Computed values

formula	symmetry	system	method	remark	SF, summed over both spins [Å⁻²]	vF (Fermi-surface average) [×10⁵ m/s]	N(EF) [states/(eV atom)]
CsCl-type RuAl	-	-	RPBE	not checked against measurements	53.5	6.68	0.856
B2 TiRh	Pm-3m	-	r²SCAN + SOC	not checked against measurements; the lattice has imaginary phonons at 295 K in one or more functionals	55.6	4.16	1.35
ScOs2	P63/mmc	-	RPBE	not checked against measurements	28.3	3.43	0.976
Pt2Mo-type VNi2	Immm	-	DFT-r2SCAN	not checked against measurements	44.8	4.12	0.820
ZrAu3	Pmmn	axes labelled so that a is shorter than b	RPBE	not checked against measurements	21.5	5.06	0.543
Li2MgIn	Fm-3m	-	DFT-HSE06	not checked against measurements	26.4	11.5	0.269
CrB-type ScSi	Cmcm	-	DFT-HSE06	not checked against measurements	20.6	5.93	0.410
hexagonal ReB2	P63/mmc	-	LAK	not checked against measurements	27.7	8.77	0.198
LiNi2Sn	Fm-3m	-	r²SCAN + SOC	not checked against measurements; the lattice has imaginary phonons at 295 K in one or more functionals	41.5	6.21	0.577
hexagonal HfRuP	-	-	RPBE	not checked against measurements; the lattice has imaginary phonons at 295 K in one or more functionals	18.9	2.85	0.779
Ti2SnC MAX phase	-	-	r²SCAN + SOC	not checked against measurements	23.2	5.69	0.416
Cu3Ti-type Cu3Sn	-	axes labelled so that a is shorter than b	LAK	not checked against measurements	31.5	11.1	0.251